Formula	Space group	Method	Optical absorption per unit volume of a small spherical particle in water between 400 and 700 nm [μm²/μm³]	Optical absorption per unit volume of a small spherical particle in water between 700 and 1350 nm [μm²/μm³]
Hf2ZrTiN	P4/mmm	DFT (r2SCAN)	16	5.6
Ca5InAl5	P-6m2	DFT (r2SCAN)	19	5.9
MgPtAuIn	F-43m	DFT (r2SCAN)	19	3.7
La2Pd3P	Fmmm	DFT (r2SCAN)	17	5.6